DFT results

C₈H₉CuN₅O₃S (space group P1̄, No. 2) was studied in r2SCAN+rVV10, where its saturation magnetisation μ_0M_s equals 0.043 T.
intermetallic Ca₂Mg₁₂Pd₇ (space group P6̄, No. 174) was studied in r²SCAN, where its elastic constant C11 equals 90.4 GPa, its elastic constant C12 equals 50.5 GPa, its elastic constant C13 equals 55.0 GPa, its elastic constant C33 equals 72.7 GPa and its elastic constant C44 equals 32.0 GPa.
intermetallic Sc₅MgCo₄ (space group P4/mmm, No. 123) was studied in r²SCAN, where its 3d orbital population per Sc atom (occupied states) equals 2.0, its EF-referenced center of mass of the occupied Sc 3d partial DOS equals -1.58 eV, its 3d orbital population per Co atom (occupied states) equals 7.9 and its EF-referenced center of mass of the occupied Co 3d partial DOS equals -1.71 eV.
the lithium iron gallium fluoride LiFeGaF₆ (space group P4₂nm, No. 102) was studied in HSE06, where its calculated min. direct gap equals 3.88 eV.
intermetallic LaPd₃Al₂ (space group P6/mmm, No. 191) was studied in r²SCAN, where its bulk modulus equals 124 GPa.
Mn2TaTe3 (space group P21/m) was studied in r2SCAN+rVV10, where its orbital-resolved DOS at EF for Mn 3d (eV⁻¹ per Mn atom) equals 0.24, its orbital-resolved DOS at EF for Ta 5d (eV⁻¹ per Ta atom) equals 0.67, its orbital-resolved DOS at EF for Te 5s (eV⁻¹ per Te atom) equals 0.005 and its orbital-resolved DOS at EF for Te 5p (eV⁻¹ per Te atom) equals 0.12.
CsRb₄CuO₂Se (space group P4/mmm, No. 123) was studied in r2SCAN+rVV10, where its m*_DOS (electrons) equals 0.97 mₑ, its conduction-band effective DOS at room temperature equals 2.4e+19 cm^-3, its splitting between the lowest and second-lowest conduction bands equals 1.36 eV, its effective hole mass equals 3.9 mₑ, its hole DOS effective mass equals 9.7 mₑ and its NV (300 K) equals 7.5e+20 cm^-3.
Within r²SCAN, intermetallic Ta₂WCr (space group P4/mmm, No. 123) is found to have a density of states at the Fermi level with spin-orbit coupling of 0.82 per eV per atom and a spin-orbit-corrected cohesive energy E_coh of 6.51 eV atom⁻¹.